Computed values

HSE06 gives Mo3Cs2O10 (space group #15) a calculated minimum vertical gap between the valence and conduction bands of 5.01 eV.

HSE06 gives Sn2HfO6 (space group #136) a calculated minimum vertical gap between the valence and conduction bands of 4.15 eV and a calculated band gap with SOC of 4.16 eV.